* α-cristobalite SiO2(101) slab with single (Q3) silanols at a coverage of 4.9 nm⁻², surface O atom (bonded to H, and to Xe of the adsorbate; accepting an H bond from O, donating an H bond to O; 1.4 Å above the adsorbate-free surface's top heavy atom) beside reacted XeF2 (split into FHOXe (with OH from the slab, with no bond to the surface) and F (on Si)), adsorbate coverage of 0.61 per nm²: PBEsol ΔSCF on r2SCAN+rVV10 geometries (remark: its lab check passed, but had no case like this; other products may be lower) O 1s XPS binding energy referred to the vacuum level of the surface before adsorption and calibrated to a single measured peak 537.61 eV, ΔEB(O 1s) relative to the substrate line -0.33 eV